Within vdW-DF-C09, BaAs (P6_3/mmc, No. 194) is found to have a formation enthalpy of -1.1 eV atom⁻¹. Within vdW-DF-cx, InLuCl6 (C2/c, No. 15) (remark: doubtful: it includes the strain energy of another functional's geometry) is found to have a formation enthalpy of -1.9 eV atom⁻¹.